Q: What does DFT-r2SCAN give for Gd2Ni2In (space group #65)?
A: The magnetic moment per atom is 0.00 μ_B/atom.

Q: What does DFT-r2SCAN give for RhCu (space group #129)?
A: The Re εr at 633 nm wavelength is -17 and the dielectric loss factor ε″ at 633 nm wavelength is 30.

Q: What does DFT-r2SCAN give for Sc2Rh3Ge5 (space group #36)?
A: The worst-axis ρ0λ is 79.1 ×10⁻¹⁶ Ω m².

Task: estimate the r2SCAN+rVV10 result for Cs3Sr2I2Cl5 (space group #139).
Answer: mean Cs Bader volume 41.8 Å3, mean Sr Bader volume 18.1 Å3, mean I Bader volume 62.2 Å3 and mean Cl Bader volume 36.6 Å3

Q: What does DFT-r2SCAN give for Ti10Sn3Sb3 (space group #189)?
A: The relative change in magnetic moment per unit volumetric strain, (dM/M)/(dV/V) is 2.71 and the K is 115 GPa.

Task: estimate the r2SCAN+rVV10 result for Cs3CaPb2Cl9 (space group P-3m1).
Answer: effective mass of holes in the a–b plane 0.88 mₑ and c-axis hole effective mass 0.69 mₑ

Q: What does r2SCAN+rVV10 shifted to the HSE06 gap give for CsPuGeTe3 (space group #11)?
A: The long-wavelength index of refraction is 2.79, the optical permittivity ε_opt is 7.77, the refractive index at 589 nm is 2.99, the double refraction at long wavelengths is 0.560, the birefringence at 589 nm is 0.417 and the photon energy hν at the 1 per micron onset of direct absorption is 1.37 eV.

Task: estimate the r2SCAN+rVV10 result for C10H10F6N2PPd (space group #2).
Answer: principal component of the electric field gradient at the phosphorus site 0.73 ×10²¹ V/m² and electric field gradient asymmetry η at the phosphorus nucleus 0.52